Pd₃Pt₄Ge (space group I4/mmm) by DFT (r2SCAN) -> E_form -0.16 eV atom⁻¹
La₄Sb₃Se (space group P2/c) by r²SCAN+rVV10 -> E_form -1.72 eV atom⁻¹
Zn2GeF6 (space group P-31m) by DFT (r2SCAN) -> E_form -2.37 eV atom⁻¹
Mg₅Bi (space group R32) by DFT (r2SCAN) -> E_form -0.02 eV atom⁻¹